Simulation summary

| Compound | Space group | Theory | Remark | Largest atomic moment [μB] | Magnetisation [T] | Lead of parallel spins over the best other order [meV per magnetic atom] |
|---|---|---|---|---|---|---|
| GdAu3O6 | C2/c, #15 | r2SCAN meta-GGA | the magnetic order is undecided | 6.88 | 0.00 | 0.0 |